Calculated properties

crystal & case & functional & remark & result \\
\hline
the reaction H2O* + O* → 2 OH* on Si-terminated PtSi(011) (axes b < a < c) & - & harmonic transition-state theory on r2SCAN+rVV10//rev-vdW-DF2 & the same calculation in rev-vdW-DF2 missed its lab check on barriers; the surface itself rearranges & lg(k$_f$/s⁻¹) at 200 °C, site-normalised, unit coverages 11.5; lg(k$_f$/s⁻¹) at 300 °C, site-normalised, unit coverages 11.7; lg(k$_f$/s⁻¹) at 400 °C, site-normalised, unit coverages 11.8 \\
macedonite (lead titanium oxide) & interstitial cobalt & HSE06 & - & nearest-neighbour distance d$_{NN}$ of Co (neighbour: O), charge +3 1.80 Å; nearest-neighbour distance d$_{NN}$ of Co (neighbour: O), charge +2 1.83 Å; nearest-neighbour distance d$_{NN}$ of Co (neighbour: O), charge +1 1.91 Å \\
Ru⁺ + Cl⁻ ion-pair channel in gas-phase electron–RuCl collisions & - & B2GP-PLYP-D3(BJ)//ωB97X-D3(BJ) & not checked against measurements; an atom's spin-orbit lowering may be too small & thermochemical threshold E$_{th}$(0 K) 7.31 eV \\
aqueous cleavage of the Ge-Si bond of GeH-Si at a corner of a ten-atom cage cut from silicon and capped with H, as on a (111) face, with Si elsewhere (a cluster model of SiGe) by water & neat H₂O, direct path not via an adduct, 3 added explicit H₂O & PBE0-D3(BJ)/SMD//B3LYP-D4 & this method missed its lab check; the change with temperature is unreliable; ωB97M-V's barriers for Ge and SiGe are far above those from measured etch rates & lg(k/s⁻¹) per bond from Eyring theory in pure H2O at 80 °C -16.5; lg(k/s⁻¹) per bond from Eyring theory in pure H2O at 160 °C -12.5 \\
a free-standing (100) film of 4 cation layers cut from polar orthorhombic (Pca21) HfO2 & polar axis c, with 2 H2O taken up on each face per 25 Å² cell & r2SCAN+rVV10 & not checked against measurements; sensitive to the arrangement of H & abs(E$_{vac}$(top face) − E$_{vac}$(bottom face)) 0.00 eV; ionization energy shift with respect to the bare film (referenced to the bulk band edge, average of both faces) -2.07 eV \\
the gas-phase reaction Al(CH3CH(CH2)CH3)2(dmap) → AlH(CH3CH(CH2)CH3)(dmap) + CH3C(CH2)CH3 & dmap: 1-dimethylamino-2-propoxide & CCSD(T)//PBE0-D3(BJ) & the same calculation in ωB97M-V missed its lab check on main-group barriers & ΔH‡_298 (single step) 177.7 kJ/mol \\
gas-phase dissociative ionization e⁻ + WPhCl5 → WCl5⁺ + Ph + 2 e⁻ & - & ωB97M-V//ωB97X-D3(BJ) & not checked against measurements & thermochemical threshold E$_{th}$(0 K) 10.08 eV \\
thermal ALD of Rh on Rh(111) from Rh(Me-amd)(CO)2, then HCHO & doses: 10 Pa for 2 s then 100 Pa for 10 s, with 5 s purges, Me-amd: N,N'-dimethylacetamidinate & a mean-field microkinetic model on RPBE//rev-vdW-DF2 (worse than guessing on published processes) & this model missed its lab check; the model has no sink for the precursor's carbon, so any that stays limits growth; self-limited growth, with solid C favoured; growth that counts as self-limited may still rise with the dose & net growth per cycle (GPC) of Rh at 300 °C 3.4 atoms/nm²; net growth per cycle (GPC) of Rh at 400 °C 4.8 atoms/nm² \\
the aqueous cleavage of the Si-H bond of SiHF2-H by HF2⁻ & 3 further explicit waters, etchant at 1 mol/L, associative path & DLPNO-CCSD(T)/CBS//B3LYP-D4 plus ωB97M-V/SMD solvation & this method missed its lab check; in ωB97M-V/SMD it lies below a neighboring minimum, so is no barrier from that side & free energy of the second transition state (Si–F bond formation and hydrogen transfer) with respect to the isolated reactants at 25 °C 31.3 kJ/mol \\
Al/Rh-terminated RhAl(110) with adsorbed CH$_3$C(CH$_2$)CH$_2$ & - & rev-vdW-DF2 & - & smallest bond length between C of the adsorbate and Rh of the surface 2.20 Å; d$_{max}$(C-C) within the adsorbate 1.51 Å \\
5-atom W cluster on bare CoSi$_2$(111), ending in a Si-Co-Si trilayer & unreacted with the surface & r2SCAN+rVV10 & this method missed its lab check; rests on an intact structure that is metastable against reacting with the surface & energy of the heaped or upright form less the flat-lying form -0.59 eV \\
O-doped wurtzite Ga$_{0.75}$Sc$_{0.25}$N with O on 6.25% of anion sites and charge-compensating vacancies on 2.08% of cation sites & zero stress, one Ga$_{35}$Sc$_{12}$N$_{45}$O$_3$ special quasirandom structure (SQS) & r2SCAN+rVV10 & - & cell volume divided by the number of cation sites 23.99 Å³; c/a lattice parameter ratio 1.589; ⟨u⟩ 0.3843 \\
clean Si(001)-2×1, with its top two layers of Ge & reaction PH3(g) → PH2* + H* (dissociative adsorption) at the two atoms of one dimer (bare Ge and bare Ge), 2.36 nm² cell & r2SCAN+rVV10 & - & change in activation energy on including ZPE, with the adsorbed state as the initial state -0.11 eV; ΔZPE of the transition state relative to the separated reactants -0.02 eV; ZPE shift of the initial-state adsorption energy (before reaction) 0.08 eV; difference in zero-point energy between the product and the separated reactants (product minus reactants) 0.04 eV \\
unimolecular decomposition of SiF$_3$(OSiH$_3$)(g) to SiF$_2$(OSiH$_3$)(g) and F(g) & - & PBE0-D3(BJ)//ωB97X-D3(BJ) & not checked against measurements & BDE at 0 K 6.77 eV \\
substitutional Y on the S site in freestanding 2H-WS$_2$ monolayer & - & rev-vdW-DF2 & - & most stable charge state for E$_F$ at midgap 0.00 e \\
the gas-phase reaction IrCl(PF3)2 → IrCl(PF3) + PF3 & - & a collision-limit estimate on CCSD(T)//PBE0-D3(BJ) & not checked against measurements; spin-orbit coupling is treated only roughly & upper limit of log10 k∞ (k∞ in s⁻¹) at 200 °C -10.8; upper limit of log10 k∞ (k∞ in s⁻¹) at 300 °C -5.4; upper limit of log10 k∞ (k∞ in s⁻¹) at 400 °C -1.6 \\